{"compound": "CsCl-type cesium iodide", "space_group": "Pm-3m", "method": "hybrid DFT (HSE06)", "remark": "of the electrons alone, at long wavelengths", "n": 1.74, "birefringence": 0.000, "measured": "refractive index 1.74"}
{"compound": "calcium tungstate (CaWO4)", "space_group": "I41/a", "method": "DFT (PBEsol)", "remark": "of the electrons alone, at long wavelengths", "n": 1.98, "birefringence": 0.0203, "measured": "refractive index 1.92 (at 430 nm), size of the birefringence 0.016 (scheelite, single crystal, at 589 nm)"}
{"compound": "rock-salt barium oxide", "method": "r²SCANh", "remark": "of the electrons alone, at long wavelengths", "n": 1.93, "birefringence": 0.000, "measured": "refractive index 1.9 (at 589 nm)"}
{"compound": "rutile zinc fluoride", "method": "PBE0", "remark": "of the electrons alone, at long wavelengths", "n": 1.51, "birefringence": 0.0318, "measured": "refractive index 1.497 (rutile, single crystal)"}
{"compound": "rock-salt lead telluride", "system": "on the r2SCAN+rVV10 structure", "method": "DFT (r2SCAN)", "remark": "of the electrons alone, at long wavelengths", "n": 4.84, "birefringence": 0.000, "measured": "refractive index 5.66 (at 10000 nm, 300 K)"}
{"compound": "orthorhombic iodine", "method": "r²SCANh", "remark": "of the electrons alone, at long wavelengths", "n": 2.68, "birefringence": 1.83, "measured": "refractive index 3.34 (at 1800 nm)"}
{"compound": "thortveitite-type manganese(II) pyrophosphate", "method": "revPBE", "remark": "of the electrons alone, at long wavelengths", "n": 1.83, "birefringence": 0.0499, "measured": "refractive index 1.695 (at 589 nm)"}
{"compound": "catangasite (CTGS)", "method": "BLYP", "remark": "of the electrons alone, at long wavelengths", "n": 1.85, "birefringence": 0.0750}
{"compound": "B2 thallium(I) chloride", "system": "on the r2SCAN+rVV10 structure", "method": "r²SCAN+rVV10 with independent particles and HSE06's gap, at long wavelengths", "n": 2.29, "birefringence": 0.000, "measured": "refractive index 2.193 (single crystal)"}
{"compound": "double perovskite strontium aluminum niobate", "method": "HSEsol", "remark": "of the electrons alone, at long wavelengths", "n": 2.01, "birefringence": 0.000}
{"compound": "Na3AlF6", "space_group": "P21/c", "method": "hybrid DFT (HSE06)", "remark": "of the electrons alone, at long wavelengths", "n": 1.34, "birefringence": 0.00152, "measured": "refractive index 1.33 (cryolite, single crystal, at 589 nm, mean refractive index), size of the birefringence 0.001 (cryolite, monoclinic, at 589 nm, maximum birefringence)"}
{"compound": "Li2TiGeO5", "space_group": "P4/nmm", "method": "revPBE", "remark": "of the electrons alone, at long wavelengths", "n": 1.90, "birefringence": 0.125}